Computed values

formula  symmetry  functional  bulk modulus B [GPa]
CaMgRh2Ge2  P-3m1  PBEsol  84
Ag2HgGeTe4  I-42m  PBEsol  47
NaAlSe2O8  C2/m  PBEsol  40
In5GaAs3Sb3  P3m1  PET-MAD-S 1.6 (machine-learned potential)  49